Simulation summary

- α-cristobalite SiO₂ (101) with a trimethylsiloxy grafting density of 2.4 nm⁻² and a surface OH density of 2.4 nm⁻², O atom (in a molecule with no bond to the surface; bonded to C and Si; one of 3 alike) of intact adsorbed Si(nPr)(OMe)3, coverage 0.61 per nm²: r2SCAN+rVV10 (remark: one of several forms of this termination) bond length O-C 1.42 Å, bond length O-Si 1.64 Å, height above the adsorbate-free surface's top heavy atom 0.6 Å
- clean, distorted cubic TaN(100) surface, O atom (bonded to C, and to Ta of the surface) of intact adsorbed acetone, coverage 0.65 per nm²: r2SCAN+rVV10 (remark: the thin slab distorts; the surface is metastable, as it has a lower form) bond length O-C 1.49 Å, bond length O-Ta (to the surface) 1.91 Å, height above the adsorbate-free surface's top heavy atom 1.4 Å